r2SCAN predicts that Ti5Ta in P-62m has a formation energy from the elements of 0.06 eV per atom.
MS2 predicts that Cu₂HgSiSe₄ in I-42m (remark: doubtful: it includes the strain energy of another functional's geometry) has a formation energy from the elements of -0.23 eV per atom.
BEEF-vdW predicts that CaAsPN₄ in Cc has a formation energy from the elements of -0.36 eV per atom.
r2SCAN gives Fr₂Ga₂Bi₂O in C2/m a formation energy from the elements of -0.74 eV per atom.
PBEsol gives Al2NP in R3m a formation energy from the elements of -0.70 eV per atom.
MACE-MPA-0 (machine-learned potential) gives Li₂CdI₄ in Cmmm a formation energy from the elements of -1.07 eV per atom.
r2SCAN gives TaTi5C6 in P-3m1 a formation energy from the elements of -1.02 eV per atom.
vdW-DF3-opt2 gives Li₂PbGeSe₄ in I-42m a formation energy from the elements of -0.76 eV per atom.
PET-MAD-S 1.6 (machine-learned potential) predicts that LaPd₂B₂C in I4/mmm has a formation energy from the elements of -0.61 eV per atom.
optB88-vdW predicts that Pd3Ge2 in P-3m1 has a formation energy from the elements of -0.30 eV per atom.
vdW-DF-C09 gives Zn2Pb2BiAsSb2 in P1 a formation energy from the elements of 0.17 eV per atom.
rev-vdW-DF2 predicts that ScGeTe₃ in P-31m has a formation energy from the elements of -0.65 eV per atom.